DFT results

Calculations on Ge2TeSe (R3m) with HSE06+D3 yield a calculated least direct gap of 0.96 eV, a calculated band gap with spin-orbit coupling of 0.60 eV, a density of 5.88 g/cm³ and an energy above competing phases of 31 meV/atom.